First-principles data

Formula; Symmetry; Method; Cohesive energy E_coh from diffusion quantum Monte Carlo [eV atom⁻¹]
pyrochlore Sc2Si2O7; Fd-3m; diffusion Monte Carlo on cohesion (with LDA's fixed nodes); 6.73